DFT results

- B19 CdMg: r²SCAN L* value 94, a* -1, color parameter b* 1, C* (CIELAB color) 2